DFT results

Ag2BiCa4S8Sb in C2/m, no. 12 | PET-OMAD-S (machine-learned potential) | bulk modulus B0 63 GPa
As2Ga4NSb(100) surface in I-42m, no. 121, 13.8 Å film | LDA (remark: doubtful: it includes the strain energy of another functional's geometry) | surface energy γ 1.10 J/m²